Calculated properties

Q: What does HSE06 give for rhombohedral C2Sc3 (R-3c)?
A: The N(E) within ~0.4 eV of EF is 0.545 states/eV per atom.

Task: estimate the r2SCAN-L result for a substitutional As impurity at the Ge site (As_Ge) (9-fold site) in monoclinic Ge4Pd2Sc3 (C2/m) (sublattice concentration 1/12).
Answer: N(E) within ~0.4 eV of EF 0.364 states/eV per atom

Q: What does MS1 give for K substituting for Sr in SrPd4In (F-43m) (12.5% K)?
A: The N(E) within ~0.4 eV of EF is 0.450 states/eV per atom.

Task: estimate the PBEsol result for Re substituting for Ir in A15 Ti3Ir (Pm-3n) (1 in 8).
Answer: N(E) within ~0.4 eV of EF 1.333 states/eV per atom

Task: estimate the r2SCAN+rVV10 result for the neutral Cr vacancy (V_Cr) in cubic CrNb (Pm-3m) (32-site supercell).
Answer: N(E) within ~0.4 eV of EF 1.035 states/eV per atom

Q: What does r2SCAN+D3(BJ) give for Hf4Zr2S3 (P-1)?
A: The N(E) within ~0.4 eV of EF is 0.313 states/eV per atom and the Zr2S–Hf2S mixing energy (P-3m1 endmembers as reference) is 1.983 meV/atom.

Task: estimate the HSE06 result for a substitutional Hf impurity at the Zr site (Hf_Zr) in hexagonal AgCuZr (P-6m2) (sublattice concentration 1/12).
Answer: N(E) within ~0.4 eV of EF 0.550 states/eV per atom

Q: What does optB88-vdW give for a substitutional Hg impurity at the Al site (Hg_Al) in hexagonal Al2C (P6_3/mmc) (sublattice concentration 1/36)?
A: The N(E) within ~0.4 eV of EF is 0.084 states/eV per atom.

Task: estimate the HSE06 result for a neutral N vacancy (next to 2 Hf and 4 Zr) in Hf2Zr2N3 (P-1) (28-atom cell).
Answer: N(E) within ~0.4 eV of EF 0.317 states/eV per atom

Task: estimate the optB88-vdW result for NbSe2 (P63/mmc).
Answer: N(E) within ~0.4 eV of EF 0.637 states/eV per atom

Q: What does LDA give for a substitutional Zr impurity at the Ca site (Zr_Ca) in tetragonal CaGe3Rh (I4mm) (sublattice concentration 1/5)?
A: The N(E) within ~0.4 eV of EF is 0.329 states/eV per atom.

Task: estimate the HISS result for a substitutional Ti impurity at the vanadium site (Ti_V) (site 1 of 3) in tetragonal PdRh4V5 (P4/mmm) (Ti doping level: 20%) (remark: doubtful: the k-mesh, or the interpolation on it, may be too coarse).
Answer: N(E) within ~0.4 eV of EF 0.709 states/eV per atom